cubic AlN(1 1 0) (F4̄3m), relaxed 1×1 slab, Al–N-terminated on both sides, thickness 18.5 Å, interlayer spacing 1.54 Å at the cleavage plane / DFT (r2SCAN) (remark: may be a surface state) / ionisation potential (vacuum level minus highest occupied level) 5.83 eV
free-standing (101) slab of polar orthorhombic (Pca21) HfO₂ with 8 cation layers, P along c, 1 F⁻ added to the P+ surface and 1 H⁺ to the P− surface per 36 Å² / r2SCAN+rVV10 (remark: not checked against measurements; the bare film is only metastable) / reaction energy relative to the bare film per pair of charges added to the surfaces, with uptake of HF (negative if favorable) -4.154 eV
α-Al₂O₃, interstitial Ta atom (Taᵢ), total magnetic moment 2 μB for q = -1 and 1 μB for q = -2, metastable configuration at q = -1 / HISS (remark: one charge is never the lowest (negative U); such values missed their lab check) / emission bandwidth at 0 K for electron capture by a center of charge -1 0.65 eV / full width at half maximum of the emission band at 0 K for hole capture at charge -2 0.66 eV
C on O's site near the interface of amorphous SiO2 on amorphous InGaZnO4 (model 2), 3.4 Å into the amorphous InGaZnO4 from interface 2 / TASK (remark: one site in one model; a metastable level in HSE06; the glass itself may hold the carrier; the same calculation in HSE06 missed its lab check) / ε(-1/-2) − E_VBM, a-InGaZnO₄ 1.72 eV
amorphous phase of In-Ga-Zn-O with 5:1:3 cation stoichiometry, O atom (bonded to 2 In and 2 Zn; 2.04 Å from the defect) at an O vacancy (charge +2; the missing O was bonded to 2 In and 1 Ga; nearest metals In at 1.4 Å, In at 2.5 Å, Zn at 2.9 Å, Ga at 3.0 Å and Zn at 3.3 Å) / DFT (r2SCAN) (remark: such values missed their lab check; a learned potential made the glass; includes a lasting rearrangement of the glass) / nuclear quadrupole coupling constant C_Q of ¹⁷O -1.79 MHz / electric field gradient asymmetry parameter 0.44
monoclinic ZrO₂ (P2₁/c), complex of an O self-interstitial and Nb incorporated on the Zr sublattice (Oᵢ–Nb_Zr), global-minimum configuration found for each charge state / DD-r2SCAN (remark: not checked against measurements) / lowest principal value of the elastic dipole tensor for q = -1, EF = E_VBM (positive = expansive) -7.6 eV / P2 (principal elastic dipole components ordered P1 ≤ P2 ≤ P3, positive = expansive), q = -1, EF = E_VBM -5.1 eV / maximum principal elastic dipole, charge -1, EF − E_VBM = 0 (positive for expansion) 3.7 eV
P-for-Ru substitution at the Σ5 (210)[001] symmetric tilt grain boundary in RuAl of CsCl type, solute at the most compressed Ru site of the GB, 1 atom per 1.19 nm² / DFT (r2SCAN) (remark: not checked against measurements) / solute binding energy relative to a substitutional site in bulk RuAl, negative if bound 0.07 eV
α-Bi₂Te₃, Y incorporated on the Bi sublattice (YBi) / DD-RSH-CAM (remark: this method missed its lab check) / only stable charge state 0.00 e
W(110) surface with a 1/2 ML (2×1) oxygen overlayer in threefold sites, Cl atom (bonded to 3 W of the surface) of reacted HfCl4 (split into Cl3Hf (on O and W) and Cl (on W)), surface concentration Γ = 0.88 nm⁻² / RPBE ΔSCF on r2SCAN+rVV10 geometries (remark: its lab check passed, but had no case like this; other products may be lower) / Cl 2p3/2 core-level binding energy relative to EF (calibrated against one experimental peak) 199.32 eV
hydrogenated amorphous silicon carbide (a-SiC:H, 42 at.% H, Si₄₀C₄₄H₆₀ cell), reaction Si-Si + CH3OH → Si-OCH3 + H-Si of one molecule with one Si-Si bond, product, at a typical 2.47 Å Si–Si bond, attacked Si bonded to 3 C and 1 Si, leaving Si to 3 C and 1 Si at 101°, 110° and 119° to the bond / r2SCAN+rVV10 (remark: the glass is a bond-switching model) / net charge on the attacked Si by Bader partitioning 2.86 e / Bader effective charge of the departing Si atom 2.70 e / Bader charge of the oxygen from the molecule -1.40 e / Bader charge of the transferred hydrogen -0.68 e
a-In-Ge-O (In:Ge = 5:1) containing an H_i defect / hybrid DFT (HSE06) (remark: a learned potential made the glass; not checked against measurements; the RPA puts such levels lower in energy; some of its traps are shallow in r2SCAN, and may ionise in a larger cell) / σ over samples of E(+1/-1), each charge state at its most stable site 0.17 eV
gaseous LaCl, name: lanthanum monochloride / binary-encounter-Bethe (BEB) theory on G0W0 levels//ωB97X-D3(BJ) (remark: not checked against measurements; a ground state's spin is unsure; spin-contaminated) / total ionisation cross section σ_ion for 8 eV electrons 2.01 Å² / total ionisation cross section σ_ion for 10 eV electrons 3.45 Å² / total ionisation cross section σ_ion for 12 eV electrons 4.68 Å² / total ionisation cross section σ_ion for 15 eV electrons 6.70 Å² / total ionisation cross section σ_ion for 20 eV electrons 8.86 Å² / total ionisation cross section σ_ion for 30 eV electrons 10.9 Å²
Zr at the symmetric [11̄00] tilt grain boundary with (112̄3) boundary plane in hcp Ru, Γ = 1/0.83 atoms/nm² / RPBE (remark: only its sign in r2SCAN was checked against measurements) / change in Griffith work of interfacial separation per solute atom (Rice-Wang, negative if embrittling), solute kept at the site where cleavage finds it -0.08 eV
O diffusion along the coincidence interface of Ir(111) with TiN(001), 16:11 lattice match, 4.3° rotation, strains of 3.6% and 0.3% in TiN / DFT (r2SCAN) (remark: this method missed its lab check; an idealized interface) / ΔE_seg (reference: most stable solute site in bulk Ir, negative = segregation favored) -2.58 eV
dissociation of adsorbed RhCl(PF₃)₂ into adsorbed Rh(PF₃)₂ and Cl on O-precovered Rh(211) (7.9 O atoms per nm²), A = 1.78 nm² / harmonic transition-state theory on optB88-vdW//rev-vdW-DF2 (remark: the same calculation in rev-vdW-DF2 missed its lab check on clean surfaces' barriers; the barrier may be far too high, as the path may not begin at the reactant's lowest pose; the saddle has no imaginary mode on a rigid slab; the layer rearranges into a higher form than its reference, and a lower one may exist; may be too fast, as any rise to the separated fragments isn't counted) / log10(reaction probability per collision from the gas) at 300 °C, site blocking by the layer ignored 0.0
an O vacancy with added N near the interface of amorphous Al2O3 on amorphous InGaZnO4, 1.6 Å into the amorphous InGaZnO4 from interface 2 / HISS (remark: one site in one model; the glass itself may hold the carrier; includes a wider rearrangement of the stack; an unsure charge correction; the same calculation in HSE06 missed its lab check) / ε(+4/-1) − E_VBM, a-InGaZnO₄ 2.69 eV